Computed values

B3LYP-D4/C-PCM with no outer waters gives [Ti(C3H2O4)2(OH)2]2− in water (octahedral, singlet, ligand bound by 4 carboxyl O; ligand, in any protonation state: malonate) a shortest distance from Ti to a coordinated carboxyl O atom of 1.995 angstrom, a longest bonded Ti–O(carboxy) distance of 2.056 angstrom and a Ti–O(hydroxide) bond distance of 1.843 angstrom.